First-principles data

When an O atom (bonded to 3 Ga; 3.54 Å from the defect) at an O vacancy (charge +2; the missing O was bonded to 4 Ga; nearest metals Ga at 2.2 Å, Ga at 2.3 Å, Ga at 3.1 Å, Ga at 3.1 Å and Ga at 3.1 Å) in a-InGaO (In:Ga = 1:5) is calculated with HSE06 on r²SCAN geometries (remark: such values missed their lab check; a learned potential made the glass; includes a lasting rearrangement of the glass), the ¹⁷O quadrupolar coupling constant C_Q is 3.32 MHz.
When the reaction ZnEt2 → ZnEt* + Et* (dissociative adsorption) on bare GaN(10-10) (in-plane supercell area of 0.99 nm²) is calculated with rev-vdW-DF2//r²SCAN+rVV10 (remark: not checked against measurements; crowded by its periodic images), the adsorption energy E<sub>ads</sub> of the reactant (negative = exothermic) is -1.24 eV.
When Ru (P6<sub>3</sub>/mmc) (under [2-1-13] uniaxial tensile stress) is calculated with r2SCAN (remark: past the first instability in r2SCAN), the interatomic distance for the most elongated Ru–Ru neighbor pair under 7.5% tensile strain is 2.826 angstrom, the interatomic distance for the most elongated Ru–Ru neighbor pair under 8.8% tensile strain is 2.860 angstrom, the interatomic distance for the most elongated Ru–Ru neighbor pair under 10% tensile strain is 2.895 angstrom, the interatomic distance for the most elongated Ru–Ru neighbor pair under 11.1% tensile strain is 2.927 angstrom, the interatomic distance for the most elongated Ru–Ru neighbor pair under 12.5% tensile strain is 2.971 angstrom and the interatomic distance for the most elongated Ru–Ru neighbor pair under 15% tensile strain is 3.058 angstrom.
When a Se atom (bonded to 3 W at 2.49 to 2.52 Å; 3.0 Å from the defect's centre; 1.7 Å into the monolayer WSe2 from the interface) at an O dangling bond (backed by two Hf) with Cl in place of the O (charge 0; 0.9 Å into the amorphous HfO2 from the interface) in a stack of amorphous HfO<sub>2</sub>/monolayer WSe<sub>2</sub> stack is calculated with HSE06 ΔSCF on HSE06+D3(BJ) geometries (remark: atoms' shifts narrowly missed their lab check; one small model of the interface), the Se 3d binding-energy shift relative to the defect-free monolayer WSe<sub>2</sub> mean line is -0.17 eV.
When an ordered monolayer of the carboxylic acid C12H24O2 (R-COOH → RCOO* + ½ H2, R = undecyl) on adsorbate-free Ni(111) surface (areal density 3.85 nm⁻², 1-molecule supercell) is calculated with optB88-vdW on rev-vdW-DF2 geometries (remark: not checked against measurements; noisy by about 0.05 eV), the bare-substrate work function is 5.39 eV.
When the reaction N-SiH(NMe2)2* + NH3 + NH3 → N-SiH(NH2)(NMe2)* + HNMe2 + NH3 (co-reactant's ligand exchange; following N-H* + SiH(NMe2)3 → N-SiH(NMe2)2* + HNMe2; the grafted Si is bonded to one NH of the surface) on β-Si<sub>3</sub>N<sub>4</sub>(0001) (NH<sub>2</sub>: 6.0/nm², NH: 6.0/nm²) (in-plane supercell area of 1.50 nm²) is calculated with HSE06-D3(BJ)//r²SCAN+rVV10 with a CCSD(T) cluster correction (remark: r2SCAN+rVV10 missed its lab check on barriers), the forward barrier from the adsorbed state is 1.75 eV, the TS energy relative to isolated reactants is 1.10 eV and the reverse activation barrier E<sub>a</sub>,r with respect to the adsorbed products is 1.51 eV.
We ran LDA on beryllium-doped Zn<sub>0.67</sub>Mg<sub>0.33</sub>O, rocksalt phase, doping level 4.17% of cation sites (fully relaxed, single Zn<sub>30</sub>Mg<sub>16</sub>Be<sub>2</sub>O<sub>48</sub> SQS) (remark: the same calculation in r2SCAN+rVV10 missed its lab check) and found that its energy above the wurtzite phase is 84.8 meV per formula unit.
When the reaction 1/2 H2(g) → H(surface) on rutile-type SnO<sub>2</sub>(110) with an adsorbed coverage of 14.0 H per nm² on the initially bare surface (surface area of 1.29 nm² per cell) is calculated with RPBE//r²SCAN+rVV10 (remark: not checked against measurements; a rebuilt layer, which a real surface needn't reach; electrons probably enter the slab's conduction band, so it's sensitive to the cell and method; sensitive to the slab's thickness), the coverage-averaged reaction energy, 0 → this coverage is -0.50 eV and the mean differential reaction energy over the coverage step from 9.3 per nm² to this coverage is -0.30 eV.
When polar Pca2₁ Hf<sub>0.5</sub>Zr<sub>0.5</sub>O<sub>2</sub> with cation-site fractions of 6.25% La and 6.25% Ta ((001) layer under equibiaxial strain of 0%, one Hf<sub>14</sub>Zr<sub>14</sub>La<sub>2</sub>Ta<sub>2</sub>O<sub>64</sub> special quasi-random cell, domain-wall-free switching with interchange of spacer and polar sublayers) is calculated with r²SCAN+rVV10, the average displacement of the anions with respect to the cations is 0.557 angstrom and the path-averaged effective charge of an anion is -1.97 e.
When an Y–O defect pair (Y<sub>La</sub>–O<sub>i</sub>) in hexagonal La<sub>2</sub>O<sub>3</sub> (P-3m1) (energetically preferred configuration in each charge state) is calculated with DD-r²SCAN (remark: not checked against measurements), the V<sub>rel</sub> (q = 0) is 6.8 Å³, the rate of change of formation energy with (001) in-plane biaxial tensile strain at charge 0 is -6 meV/%, the strain derivative of the defect formation energy for uniaxial stress along [100] (tensile strain positive), charge state 0, minimum over defect orientations is -35 meV/% and the highest slope of formation energy vs. tensile strain among defect orientations, uniaxial stress along [100], charge 0 is 18 meV/%.
When gaseous BeF (name: beryllium monofluoride) is calculated with binary-encounter-Bethe (BEB) theory on G0W0 levels//ωB97X-D3(BJ) (remark: not checked against measurements), the k<sub>iz</sub> (Maxwellian, T<sub>e</sub> = 2 eV) is 1.5e-16 m³/s, the k<sub>iz</sub> (Maxwellian, T<sub>e</sub> = 3 eV) is 9.6e-16 m³/s, the k<sub>iz</sub> (Maxwellian, T<sub>e</sub> = 5 eV) is 5.1e-15 m³/s and the k<sub>iz</sub> (Maxwellian, T<sub>e</sub> = 10 eV) is 2.3e-14 m³/s.
When gaseous CrO2(NMe2)2 (name: bis(dimethylamido)dioxochromium) is calculated with B2GP-PLYP-D3(BJ)//ωB97X-D3(BJ) (remark: not checked against measurements; the double hybrid and the other functionals disagree), the vertical IE is 10.46 eV, the adiabatic ionisation potential (AIP) is 9.77 eV, the VEA is -0.38 eV, the adiabatic electron affinity is 0.64 eV and the vertical detachment energy (VDE) of the anion is 0.86 eV.
We ran RPBE//rev-vdW-DF2 on the reaction Zr(CH3CH(CH2)CH3)Cp2Cl* + H* → ZrCp2Cl* + CH3CH(CH3)CH3* on Al-terminated D023-ZrAl3(110) (remark: this method puts whole depositions too far uphill) and found that its reaction energy E<sub>rxn</sub>, non-interacting separate adsorbates is -1.00 eV.
When interstitial H in amorphous In-Hf-O with an In/Hf atomic ratio of 5/1 (realization no. 3 of the 155-atom cell, electron chemical potential at the CBM, atomic reference ½H<sub>2</sub>) is calculated with r2SCAN (remark: a learned potential made the glass; the activation energy is too high, to judge by measurements on In-Ga-Zn oxides), the formation energy of the most stable site plus percolation barrier for migration, charge +1 is 0.21 eV.
When an O atom (in Cl2OW; bonded to W, and to Rh of the surface) of reacted WOCl4 (split into Cl2OW (on Rh) and 2 × Cl (on Rh)) on bare Rh(111) slab (areal coverage of 1.01 per square nanometer) is calculated with r²SCAN+rVV10 (remark: other products may be lower), the internuclear distance of the oxygen-tungsten bond is 1.74 angstrom, the d(O–Rh_surf) is 2.20 angstrom and the vertical distance above the highest heavy atom of the adsorbate-free surface is 2.2 angstrom.
We ran PBEsol on HSE06 geometries on Y on Hf's site next to Zr on Hf's site in monoclinic HfO2 (P21/c) (charge +1, spin 1, about C1 symmetry, nucleus: Hf with 7 O at 2.06 to 2.18 Å, 2.17 Å from the atom with the most spin) and found that its net unpaired spin inside the atomic Voronoi polyhedron is -0.011 electrons.